Ca3AgAu2 (P4/mmm) was studied in r2SCAN, where its shortest Ca–Au bond length equals 3.10 Å and its shortest Ca–Ag bond length equals 3.20 Å.
Within r2SCAN, In6IrO12 (R-3) is found to have an electric field gradient Vzz at In of -15.8 ×10²¹ V/m², a η of the EFG at In of 0.44, an unsigned quadrupole coupling constant (QCC) of In of 294 MHz and an In NQR frequency ν_NQR (highest line) of 48.3 MHz.